| Crystal | Space group | Method | Enthalpy of mixing ΔH$_{mix}$ from the R$\bar{3}$ end members GeBiSe$_3$ and GeSbSe$_3$ [meV/atom] |
|---|---|---|---|
| Ge$_2$BiSbSe$_6$ | R3, rhombohedral | optPBE-vdW | 0.073 |